First-principles data

Compound, Space group, measured, Method, Result
Na₂ZnSnSe₄, "C2, No. 5", -, HSE06, calculated Eg^dir 2.25 eV
KTl₄, "I4/mmm, No. 139", -, r2SCAN, D_calc 8.18 g/cm^3; decomposition energy ΔEd (compound minus competing phases) 20 meV per atom; atomization energy per atom 1.93 eV atom⁻¹; total DOS at the Fermi energy 0.40 per eV per atom
Pt₄Ag₅, "I4/mmm, No. 139", -, r2SCAN, D_calc 15.00 g/cm^3; decomposition energy ΔEd (compound minus competing phases) 96 meV per atom; atomization energy per atom 4.10 eV atom⁻¹; total DOS at the Fermi energy 0.66 per eV per atom
CaZnNF, "P4/nmm, No. 129", -, r2SCAN, D_calc 4.53 g/cm^3; decomposition energy ΔEd (compound minus competing phases) 177 meV per atom; atomization energy per atom 4.06 eV atom⁻¹
Sb₂SeCl, "R3̄m, No. 166", -, r2SCAN+rVV10, average volume per atom 30.0 Å3/atom
MgAg₆Sn, "P6̄m2, No. 187", -, r2SCAN, magnetic moment 0.00 Bohr magnetons per atom
PdAsS, "Pca2₁, No. 29", -, PBEsol, calculated bandgap 0.00 eV
P₂O₃, "Fdd2, No. 43", "P2O3 (P21/m): static permittivity 3.2 (295 K, solid at melting point, slightly impure sample)", HSE06, static dielectric constant ε0 4.3
Ba₂ZnAlGe₂, "P3m1, No. 156", -, linear response in PBEsol, electron-phonon coupling constant 0.88
RaAc₂Sn₂GeO₁₀, "P4/mmm, No. 123", -, "a calculation of effective masses (r2SCAN on HSE06's structure, without spin-orbit coupling)", average hole effective mass 2.00 m0; electron density-of-states effective mass 0.27 m0; effective electron mass mn* in the direction of lowest mass 0.26 m0; maximum directional electron effective mass 0.32 m0; CB to CB+1 separation ΔE at the CBM k-point 1.07 eV; density of states effective mass of holes mdh 4.36 m0
YRuSiH, "P4/nmm, No. 129", -, r2SCAN, average volume per atom 14.9 Å3/atom
PtBeSi3, Cm, -, r2SCAN, D_calc 6.15 g/cm^3; atomization energy per atom 4.86 eV atom⁻¹; total DOS at the Fermi energy 0.174 per eV per atom